Simulation summary

## tungsten thermal ALD on W(110), precursor WCl6, second reactant NH3, third reactant H2, doses: 10 Pa for 2 s then 100 Pa for 10 s then 100 Pa for 10 s, with 5 s purges
a mean-field microkinetic model on optB88-vdW//rev-vdW-DF2 (worse than guessing on published processes) results
remark: this model missed its lab check; depends on steps whose barriers are unknown; saturation is unsure, as dense layers rebuild the surface; no growth of W, with solid WCl4 favoured; that may be false, as this functional puts deposition too far uphill
net W growth per cycle (100 °C): 0.00 atoms/nm²